Computed values

W2Mo (space group Cmme) was studied in PET-MAD-S 1.6 (machine-learned potential), where its V/N equals 15.9 Å³/atom.
Within LDA, orthorhombic NiCo2Si6 (space group #71) is found to have a density of states N(E) averaged over approximately EF ± 0.2 eV of 0.238 states/eV per atom.
SnSiO4 (space group Pc) was studied in MACE-MPA-0+D3(BJ) (machine-learned potential), where its elastic-constant Debye temperature TD equals 340.6 K.
the monoclinic LaBO3 (010) surface (d_slab = 10.3 Å) was studied in HSE06+D3(BJ), where its calculated minimum direct band gap equals 5.507 eV.